In$_{2}$Cu$_{2}$Mg$_{3}$ (space group R-3m, rhombohedral) was studied in GGA-PBEsol, where its formation energy from the elements equals -0.07 eV per atom.